Crystal  Symmetry  Theory  Remark  Highest phonon wavenumber at q = 0 (without LO–TO splitting) [cm⁻¹]
Ag2Al2SeTe3  #5  r2SCAN+rVV10  without LO-TO splitting  343